Computed values

La₃Ag₂Zn [P4/mmm, No. 123], (110) surface plane, thickness t = 10.6 Å by r²SCAN → electronic density of states near the Fermi level (within about 0.2 eV) 0.985 states/eV per atom
Fe₃PtPd₂ [Pmmm, No. 47], (110) surface plane, thickness t = 6.5 Å by GGA-PBEsol → electronic density of states near the Fermi level (within about 0.2 eV) 0.889 states/eV per atom, maximum spin magnetic moment on a single atom 3.120 μB
Pt₄Cu₅ [I4/mmm, No. 139], (100) surface plane, thickness t = 7.9 Å by HSE (remark: doubtful) → electronic density of states near the Fermi level (within about 0.2 eV) 0.338 states/eV per atom
Nb₅Ru₆Pd [Immm, No. 71], (001) surface plane, thickness t = 19.1 Å by GGA-PBEsol → electronic density of states near the Fermi level (within about 0.2 eV) 0.723 states/eV per atom
MnPt7Si2 [I4/mmm], (100) surface, 5.9 Å film by LDA (remark: not the ground state) → electronic density of states near the Fermi level (within about 0.2 eV) 0.623 states/eV per atom, spin polarisation of the electronic states near the Fermi level 8.08 %, maximum spin magnetic moment on a single atom 4.229 μB
Zr₂SeTe₃ [Pm, No. 6] by LDA → electronic density of states near the Fermi level (within about 0.2 eV) 0.244 states/eV per atom
Pd6InBi2, (10-10) film, about 13 Å thick (on the ordered crystal's own axes), with Ag for the outermost Pd by HSE → electronic density of states near the Fermi level (within about 0.2 eV) 0.380 states/eV per atom
CaPtAl [P-62m], (10-10) surface, 17.8 Å film by MS1 (remark: doubtful) → electronic density of states near the Fermi level (within about 0.2 eV) 0.432 states/eV per atom
LaPd2GaGe [P4/nmm], (100) surface, 4.3 Å film by GGA-PBEsol → electronic density of states near the Fermi level (within about 0.2 eV) 0.639 states/eV per atom
Sc₄Pd₂AgIn [R-3m, No. 166] by r²SCAN → electronic density of states near the Fermi level (within about 0.2 eV) 0.610 states/eV per atom
TaMo₂ [P4/mmm, No. 123] by vdW-DF3-opt1 → electronic density of states near the Fermi level (within about 0.2 eV) 0.481 states/eV per atom
Ta₃MoSi₂ [Fmm2, No. 42], (110) surface plane, thickness t = 8.7 Å by r²SCAN → electronic density of states near the Fermi level (within about 0.2 eV) 0.591 states/eV per atom
Y₃ZnGa₃Ge₂ [P-62m, No. 189], (10-10) surface plane, thickness t = 18.3 Å by WC → electronic density of states near the Fermi level (within about 0.2 eV) 0.381 states/eV per atom
L12 VPd₃, (111) surface plane, thickness t = 4.4 Å by HSE → electronic density of states near the Fermi level (within about 0.2 eV) 0.327 states/eV per atom, spin polarisation of the electronic states near the Fermi level 67.77 %, maximum spin magnetic moment on a single atom 2.047 μB
Ti₂TaMo₂ [R-3m, No. 166], (0001) surface plane, thickness t = 4.6 Å by GGA-PBEsol → electronic density of states near the Fermi level (within about 0.2 eV) 0.985 states/eV per atom
ZrPd₅Ag₂ [I4/mmm, No. 139] by HSE12 → electronic density of states near the Fermi level (within about 0.2 eV) 0.287 states/eV per atom